{"formula": "Mo₄STe₇", "case": "nanosheet", "xc": "GGA-PBE", "electronic DOS in a window of about ±0.2 eV centered on the Fermi energy [states/eV per atom]": 0.304}
{"formula": "Ti₂WAl₅", "sg": "Pmm2", "case": "-1% biaxial strain in the (001) plane", "xc": "GGA-PBE", "electronic DOS in a window of about ±0.2 eV centered on the Fermi energy [states/eV per atom]": 0.582}
{"formula": "SnSiGe₂", "sg": "R3m", "xc": "GFN1-xTB (tight binding)", "volume per atom [Å³/atom]": 25.3}
{"formula": "SnGe₂SiO₈", "sg": "Pmm2", "xc": "rigid-ion Morse (force field)", "volume per atom [Å³/atom]": 9.8}
{"formula": "Al₄PAs₂Sb", "sg": "Cm", "xc": "optB86b-vdW", "orientationally averaged effective hole mass (harmonic average) [m0]": 0.240}
{"formula": "CaCoNiBi2", "sg": "I-4m2", "xc": "r²SCAN", "net magnetization [μB per atom]": 0.34}
{"formula": "MgSnSe2", "sg": "P4mm", "xc": "rev-vdW-DF2", "calculated E_g (direct) [eV]": 0.472}
{"formula": "YVO4", "sg": "I41/amd", "case": "+3% uniaxial strain along [110]", "xc": "GGA-PBEsol", "energy relative to the unstrained structure [meV atom⁻¹]": 2.093, "uniaxial stress (+ tensile, − compressive) [GPa]": 1.883}
{"formula": "SnGeSeTe", "sg": "Pmc2₁", "case": "-2% biaxial strain in the (100) plane", "xc": "r2SCAN+rVV10", "maximum first-shell Se–neighbour separation r_max [Å]": 2.793, "strain perpendicular to the (100) plane [%]": 1.117}
{"formula": "ZrPtS₄", "sg": "P2/m", "case": "-0.75% biaxial strain in the (100) plane", "xc": "r2SCAN+D3(BJ)", "calculated E_gap [eV]": 0.88}
{"formula": "Mn₂BiAs", "sg": "P6̄m2", "xc": "SevenNet-l3i5 (machine-learned potential)", "volume per atom [Å³/atom]": 19.9}
{"formula": "Ga₂PN", "sg": "P4̄m2", "case": "at 2 GPa", "xc": "WC", "volume per atom [Å³/atom]": 15.4}